When PtNiBaP$_3$ [P2$_1$/c] is calculated with r2SCAN (remark: doubtful: it includes the strain energy of another functional's geometry), the ΔE$_{mix}$ vs. P21/c BaPt$_2$P$_3$ and P21/c BaNi$_2$P$_3$ is 26.85 meV atom⁻¹.